{"formula": "amorphous ZrSiO4", "case": "reaction Si-O + H2O → Si-OH + H-O of one molecule with one Si-O bond, at one 1.62 Å bond picked for a low product, with the attacked Si bonded to 4 O, and the leaving O to 1 Si and 2 Zr at angles of 90° and 171° to the bond", "xc": "rev-vdW-DF2 on r2SCAN+rVV10 geometries", "remark": "barely checked against measurements; a learned potential made the glass; other bonds change too; probably about 0.2 eV too low, to judge by coupled cluster on molecules; the search is unsure in glasses with a metal; the attacked bond doesn't fully break; a higher saddle may lie on the way", "energy of the transition state with respect to the separated reactants (free molecule and glass) [eV]": 0.36}
{"formula": "aqueous [Al(CH4N2O)(H2O)5]³⁺", "case": "octahedral, singlet, ligand bound by 1 carbonyl O; ligand, in any protonation state: urea", "xc": "B3LYP-D4/C-PCM with no outer waters", "bond length from Al to the ligand's carbonyl O [Å]": 1.824, "length of the shortest Al–OH₂ bond [Å]": 1.907, "longest Al–O(aqua) distance [Å]": 1.933}
{"formula": "elementary step Ni(CH2CHCH2)2* + * → Ni(CH2CHCH2)* + CH2CHCH2* on Si-terminated NiSi2(111)", "xc": "r2SCAN+rVV10//rev-vdW-DF2", "remark": "the same calculation in rev-vdW-DF2 missed its lab check", "transition-state energy relative to the adsorbed reactant [eV]": 0.15, "transition-state energy relative to the gas-phase reactant [eV]": -3.03}
{"formula": "clean In2O3(111) surface of the bixbyite phase", "case": "reaction InCl3(PMe3)2* + 3 H* (on O) → In vacancy holding 3 H + InCl3(PMe3)2(g) at a top In atom (originally bonded to 5 O), 1.78 nm² cell", "xc": "rev-vdW-DF2//r2SCAN+rVV10", "remark": "not checked against measurements; a state may be metastable", "etch product desorption energy [eV]": 2.14}
{"formula": "amorphous InGaO_x (In/Ga = 3/1)", "case": "O atom (bonded to 4 In; 3.49 Å from the defect) at interstitial H (charge +1; as a hydroxyl; nearest metals Ga at 2.4 Å, In at 2.5 Å, Ga at 2.5 Å, In at 2.5 Å and In at 2.6 Å)", "xc": "r2SCAN meta-GGA", "remark": "such values missed their lab check; a learned potential made the glass; the structure isn't a minimum in HSE06", "NQCC C_Q for ¹⁷O [MHz]": 1.78, "EFG asymmetry parameter η": 0.47}
{"formula": "an O vacancy with added H near the interface of amorphous HfO2 on amorphous InGaZnO4", "case": "1.9 Å into the amorphous HfO2 from interface 1", "xc": "HSE06 hybrid DFT", "remark": "one site in one model; one charge is only metastable; the passivant doesn't stay bonded at the defect; includes a wider rearrangement of the stack; this method missed its lab check", "(+3/+1) charge transition level above the VBM of amorphous InGaZnO4 [eV]": 4.00}
{"formula": "the aqueous cleavage of the Ge-N bond of Ge(OH)3-NHGe(OH)3 (a cluster model of the oxidised surface of a nitride of Ge) by H3PO4", "case": "3 further explicit waters, etchant at 1 mol/L, associative path", "xc": "LC-ωPBE-D3(BJ)/SMD//B3LYP-D4", "remark": "this method missed its lab check", "Gibbs energy of activation at 25 °C taken as the largest increase from the reactants or any preceding minimum [kJ/mol]": 17.1, "lg(k/s⁻¹) per bond from Eyring theory at 25 °C and c(etchant) = 1 mol/L": 9.8}
{"formula": "monoclinic HfO2", "case": "interstitial hafnium, charge +3, spin 1/2, about C1 symmetry, nucleus: Hf with 7 O at 2.00 to 2.33 Å and 1 Hf at 2.56 Å, 2.56 Å from the atom with the most spin", "xc": "PBEsol on HSE06 geometries", "spin density integrated over the atom's Voronoi cell [electrons]": 0.272}
{"formula": "CH3I adsorbed at the (011) face of IrSi with Si termination (axis convention b < a < c)", "xc": "detailed balance with unit sticking on rev-vdW-DF2", "remark": "this method missed its lab check on binding energies", "log10 k_des (s⁻¹) at 200 °C": 8.9, "log10 k_des (s⁻¹) at 300 °C": 9.9, "log10 k_des (s⁻¹) at 400 °C": 10.6}
{"formula": "SiH4 adsorbed on GaN(0001), with H on three in four of the top Ga atoms", "case": "coverage 0.95 per nm², intact", "xc": "r2SCAN+rVV10", "remark": "the slab has an unscreened polarization field", "energy cost of deforming the surface to its adsorbed geometry [eV]": 0.07, "ΔE_def of the adsorbate [eV]": 0.06, "interaction energy (E_int) of the distorted fragments, adsorbate and surface [eV]": -0.75, "adsorption energy contribution from nonlocal vdW correlation [eV]": -0.19, "ΔE_ZPE on adsorption [eV]": 0.03, "top harmonic vibrational wavenumber of the adsorbate [cm⁻¹]": 2294}
{"formula": "amorphous oxide with a metal composition of In:Ga:Zn = 10:1:1", "case": "O atom (neighbours In at 2.03 Å (which has 4 O), In at 2.15 Å (5 O), In at 2.36 Å (6 O); 1.37 Å from the defect) at an O vacancy (charge +2; the missing O was bonded to 3 In; nearest metals In at 2.1 Å, In at 2.3 Å, In at 2.5 Å, In at 2.9 Å and In at 3.4 Å)", "xc": "LAK with a full core hole on r2SCAN geometries", "remark": "such values missed their lab check; a learned potential made the glass", "change in oxygen K-edge X-ray absorption onset energy from that of the same atom without the defect [eV]": -0.91, "change in oxygen K-edge X-ray absorption centroid energy from that of the same atom without the defect [eV]": -0.63}
{"formula": "the Al vacancy on Al-terminated CsCl-type RuAl(100)", "case": "ideal cut, lowest-energy termination", "xc": "r2SCAN meta-GGA", "remark": "not checked against measurements; uses lower magnetic states in which it wasn't relaxed", "attempt frequency (Vineyard) [THz]": 22, "magnitude of the imaginary barrier frequency [THz]": 3.9}
{"formula": "fluorine interstitial defect in amorphous In-Ga-Zn oxide of metal composition In:Ga:Zn = 1:4:1", "case": "at a site where it rests at charge -1 as a fluoride ion, with F bonded to In at 2.19 Å, In at 2.21 Å, Fermi level at the conduction band minimum, against ½F2", "xc": "HSE06 hybrid DFT", "remark": "a learned potential made the glass; not checked against measurements; one site in one model", "E_f (q = -1) [eV]": -3.73}
{"formula": "Si + Ga system (two neutral atoms in free space)", "case": "lowest electronic state found, head-on collision, by centre-of-mass energy", "xc": "scalar-relativistic PBE0", "remark": "not checked against measurements", "internuclear separation at closest approach for E = 1 eV [Å]": 1.762, "internuclear separation at closest approach for E = 3 eV [Å]": 1.649, "internuclear separation at closest approach for E = 10 eV [Å]": 1.440, "internuclear separation at closest approach for E = 30 eV [Å]": 1.186, "internuclear separation at closest approach for E = 100 eV [Å]": 0.903, "internuclear separation at closest approach for E = 300 eV [Å]": 0.690}
{"formula": "layer-ordered wurtzite AlN with Y on 25% of cation sites, filling one basal plane after the next adjacent one", "case": "stress-free, Al36Y12N48 cell", "xc": "r2SCAN meta-GGA", "remark": "the same calculation in r2SCAN+rVV10 missed its lab check; the cell is held, and may deform if free", "εxx^∞ (x ⊥ c)": 5.37, "out-of-plane optical dielectric constant (parallel to c)": 4.93}
{"formula": "Σ73 (11 -3 4)[11-2] symmetric tilt grain boundary in bcc Mo", "xc": "r2SCAN meta-GGA", "shortest Mo-Mo contact [Å]": 2.52}